Simulation summary

- GaAs in #216, Cr_Ga substitutional defect at a 90° Shockley partial with Ga core, Burgers vector 1/6⟨112⟩, line along ⟨110⟩, glide plane (111), core structure: glide set, with the double-period reconstruction, one defect per 16.0 Å of line: r²SCAN (remark: not checked against measurements; includes the potential of a charged line, which depends on the cell) (+1/0) transition level above the bulk valence band maximum for the defect at the dislocation core 0.46 eV, (0/-1) transition level above the bulk valence band maximum for the defect at the dislocation core 0.71 eV
- Si in #227, C_i at the 30° Shockley partial, Burgers vector 1/6⟨112⟩, line along ⟨110⟩, glide plane (111), core structure: glide set, with its core atoms paired along the line, one defect per 15.4 Å of line: r²SCAN (remark: not checked against measurements) charge transition level ε(+1/0) in the bulk, relative to the VBM 0.12 eV, charge transition level ε(0/-1) in the bulk, relative to the VBM 0.69 eV
- SiC in #186, B on C's site at the Si core of the Frank partial of vacancy type, 4H polytype, b = 1/4[0001], line direction ⟨11-20⟩, fault plane (0001), lowest-energy core found, one defect every 12.3 Å along the line: r²SCAN (remark: not checked against measurements) (0/-1) transition level above the bulk valence band maximum for the defect at the dislocation core 0.66 eV, charge transition level ε(0/-1) in the bulk, relative to the VBM 0.35 eV